Computed values

gaseous HfF2(NMe2), name: (dimethylamido)difluorohafnium; G0W0@ωB97X-D3(BJ)//ωB97X-D3(BJ) (remark: not checked against measurements); IE of occupied level 7, numbered from the top with degenerate levels merged 14.7 eV; IE of occupied level 8, numbered from the top with degenerate levels merged 15.5 eV; IE of occupied level 9, numbered from the top with degenerate levels merged 15.7 eV; IE of occupied level 10, numbered from the top with degenerate levels merged 16.0 eV; IE of occupied level 11, numbered from the top with degenerate levels merged 16.4 eV; IE of occupied level 12, numbered from the top with degenerate levels merged 20.5 eV
gaseous Hf(iPr)(OMe)3, name: isopropyltrimethoxohafnium; G0W0@ωB97X-D3(BJ)//ωB97X-D3(BJ) (remark: not checked against measurements); IE of occupied level 7, numbered from the top with degenerate levels merged 13.2 eV; IE of occupied level 8, numbered from the top with degenerate levels merged 13.6 eV; IE of occupied level 9, numbered from the top with degenerate levels merged 14.4 eV; IE of occupied level 10, numbered from the top with degenerate levels merged 14.8 eV; IE of occupied level 11, numbered from the top with degenerate levels merged 15.1 eV; IE of occupied level 12, numbered from the top with degenerate levels merged 15.3 eV
gaseous SiCl(NHMe), name: chloro(methylamido)silicon; G0W0@ωB97X-D3(BJ)//ωB97X-D3(BJ); IE of occupied level 7, numbered from the top with degenerate levels merged 15.6 eV; IE of occupied level 8, numbered from the top with degenerate levels merged 16.2 eV; IE of occupied level 9, numbered from the top with degenerate levels merged 17.9 eV
gaseous Ge(SiCl3)Cl3, name: trichloro(trichlorosilyl)germane; G0W0@ωB97X-D3(BJ)//ωB97X-D3(BJ); IE of occupied level 7, numbered from the top with degenerate levels merged 14.4 eV; IE of occupied level 8, numbered from the top with degenerate levels merged 14.8 eV; IE of occupied level 9, numbered from the top with degenerate levels merged 15.4 eV; IE of occupied level 10, numbered from the top with degenerate levels merged 17.6 eV; IE of occupied level 11, numbered from the top with degenerate levels merged 19.1 eV